First-principles data

With HSE06-D3(BJ)//r²SCAN+rVV10, we obtain for the reaction O-AlMeCl* + OH → O-AlCl(OH)* + Me (ligand's substitution by a radical; following O-H* + AlMe2Cl → O-AlMeCl* + CH4; the grafted Al is bonded to one O and one OH of the surface) on α-cristobalite SiO2(101) with 4.9 single Si-OH groups per nm² (in-plane supercell area 1.63 nm²) (remark: not checked against measurements; a barrierless path may exist; the saddle may be that of another motion) a TS energy vs. separated reactants of -1.22 eV and an Eb,rev referenced to the adsorbed products of 0.73 eV.